Task: estimate the rev-vdW-DF2 result for the reaction W((CH3)3CN)2(N(CH3)2)* → W((CH3)3CN)2* + N(CH3)2* on W(110).
Answer: W-N bond length in the transition state (breaking bond) 2.59 angstrom, ν‡ (magnitude of the imaginary frequency, fixed slab) 88 cm⁻¹, q_Bader(ads) at the TS -1.42 e and zero-point energy correction to the forward activation energy -0.07 eV

Q: What does rev-vdW-DF2 give for the reaction W(N(CH3)2)* → W* + N(CH3)2* on Si-terminated tetragonal WSi2(112) (remark: the saddle has no imaginary mode on a rigid slab; the barrier may be too low, as DFT didn't follow the whole path)?
A: The W-N bond length in the transition state (breaking bond) is 3.99 angstrom, the q_Bader(ads) at the TS is -0.77 e and the zero-point energy correction to the forward activation energy is 0.01 eV.